{"formula": "SnZnTe₂", "sg": "R3m, #160", "xc": "rev-vdW-DF2", "lowest optical-branch frequency at the BZ center (negative for an imaginary mode) [cm⁻¹]": 30.90}
{"formula": "GaAl5NAs5", "sg": "P3m1", "xc": "GFN1-xTB (tight binding)", "lowest optical-branch frequency at the BZ center (negative for an imaginary mode) [cm⁻¹]": 25.40}
{"formula": "magnesium sesquicarbide", "sg": "C2/m, #12", "case": "(100) in-plane biaxial strain of +3%, no out-of-plane cell relaxation", "xc": "DFT-PBEsol", "lowest optical-branch frequency at the BZ center (negative for an imaginary mode) [cm⁻¹]": 208.3}
{"formula": "A15 trichromium silicide", "case": "(111) biaxial strain, ε = -1%", "xc": "DFT-PBEsol", "lowest optical-branch frequency at the BZ center (negative for an imaginary mode) [cm⁻¹]": 220.5}